mBEEF predicts that the Ag₂BeS₄Sn (100) surface (I-42m) (film 7.9 angstroms in thickness) has a calculated smallest direct gap of 1.095 eV. HSE06 hybrid DFT predicts that K4Na2AsBi (P-6m2) has a calculated widest DOS gap near the Fermi level E_F of 0.482 eV and a calculated HOMO-LUMO energy gap ΔE_HL of 0.482 eV. r2SCAN meta-GGA predicts that Al₁₅Ir₈PbTa₈ (I4mm) has an electronic DOS in a window of about ±0.4 eV centered on the Fermi energy of 0.269 states/eV per atom. r2SCAN+rVV10 predicts that Bi substituting for Te in CdHg3SeTe3 (R3m) (1 in 12) has a calculated HOMO-LUMO energy gap ΔE_HL of 0.000 eV. HISS gives the (100) surface of SrCrMn2F8 (Cmmm) (10.5 Å film) (remark: not the ground state) a maximum local spin moment of 4.496 μ_B. DFT (PBEsol) predicts that the Sc₂Y₃ (001) surface (C2/c) (film 12.4 angstroms in thickness) has an electronic DOS in a window of about ±0.2 eV centered on the Fermi energy of 1.885 states/eV per atom. r2SCAN+rVV10 predicts that HfFePd6 (P63/mmc) has an electronic DOS in a window of about ±0.4 eV centered on the Fermi energy of 0.447 states/eV per atom, a spin polarization around the Fermi energy of -22.59 % and a maximum local spin moment of 3.668 μ_B. DFT (PBEsol) gives neutral interstitial Li in Mo₃Na₂O₁₆Te₃ (C2) (24-atom simulation cell) a total magnetic moment per cell of 1 μ_B.